DFT results

hexagonal SrRhAs (space group P63/mmc, No. 194)
functional: HSE12s
calculated band gap: 0.0 eV

monoclinic Lu2ScZrP4 (space group P2/m, No. 10)
functional: OFR2
remark: doubtful: it includes the strain energy of another functional's geometry
heat of formation: -1.6 eV/atom

tetragonal Sr4Sb2O (space group I4mm, No. 107)
functional: r2SCAN meta-GGA
reciprocal of the direction-averaged inverse hole effective mass: 0.323 m₀
GH: 28.24 GPa
polycrystalline Young's modulus (Hill): 69.08 GPa
elastic modulus C11: 93.21 GPa
elastic modulus C12: 21.36 GPa

In4AlSb2P3 (space group Cm)
functional: r2SCAN meta-GGA
atomic volume: 28 Å^3/atom

Cs2GeF2Cl4 (space group I4/mmm), +1% biaxial strain in the (001) plane
functional: DFT-LDA
calculated band gap: 3.0 eV

SrZn2Al2 (space group P4/mmm)
functional: r2SCAN meta-GGA
c-axis resistivity–mean free path product: 18.96 10⁻¹⁶ Ω m²

PbSnSSe (space group C2/m)
functional: HSE06 hybrid DFT
calculated band gap: 0.2 eV

Zr4PdZn (space group P4/mmm)
functional: PET-OMat-S (machine-learned potential)
minimum optical phonon frequency ω_min at the Γ point (imaginary modes negative): 76.47 cm-1

trigonal Fe2Ga2S5 (space group P-3m1, No. 164)
functional: r2SCAN+rVV10
remark: not the ground state
theoretical density: 3.993 g cm⁻³
nearest-neighbor distance averaged over all atoms: 2.321 Å
a: 3.623 Å
unit cell dimension c: 15.05 Å
Fe-site bond length averaged over the 6 nearest neighbours: 2.494 Å

monoclinic In4Se3S (space group Cm, No. 8)
functional: DFT-LDA
atomic volume: 27 Å^3/atom

tetragonal CrAu2Pd (space group P4/mmm, No. 123)
functional: HSE06 hybrid DFT
average DOS within approximately ±0.4 eV of the Fermi level: 0.320 states/eV per atom
spin polarization near EF: 55.59 %
highest spin moment of any atom: 4.047 μB

hexagonal LiAuTe (space group P63mc, No. 186)
functional: HSE06 hybrid DFT
atomic volume: 22 Å^3/atom

trigonal LiSrRhF6 (space group P312, No. 149)
functional: HSE06 hybrid DFT
heat of formation: -2.9 eV/atom

tetragonal Cs4TlI4Cl (space group I4, No. 79)
functional: DFT-LDA
remark: doubtful: it includes the strain energy of another functional's geometry
energy relative to the composition-weighted average of Cs4TlCl5 and Cs4TlI5 in their I4 forms: 4.554 meV/atom

triclinic Cs2Sb2STe2Se (space group P1, No. 1)
functional: HSE06 hybrid DFT
remark: doubtful
reciprocal of the direction-averaged inverse hole effective mass: 1.737 m₀

monoclinic LaZnHfAs3 (space group P21/m, No. 11)
functional: PET-OMat-S (machine-learned potential)
heat of formation: -0.9 eV/atom